Computed values

rev-vdW-DF2 gives F adatom on the Ru(0001) surface with an initial O areal density of 11.8 nm⁻² (simulation cell of 1.02 nm² in the surface plane) a minimum adsorbate–surface F–Ru distance of 1.93 Å.